Crystal, Symmetry, Case, Functional, Computed E_g^dir [eV], lab value
cinnabar (mercury(II) sulfide), "P3221, #154", biaxially strained by -1.5% in the (10-10) plane, GW (G₀W₀@PBE), 1.933, "unstrained HgS (cinnabar (alpha), P3121): band gap = 2.1 eV (direct)"
W4SSe7, P3m1, +3.6% uniaxial strain along [1-100], HSE06@PBE, 1.356, -
Rb2Au2Ti2PN3, Fmm2, -, PW91, 0.946, -
Mo2W2S5Se3, "P3m1, #156", biaxially strained by +1.2% in the (0001) plane, hybrid DFT (HSE06), 1.117, -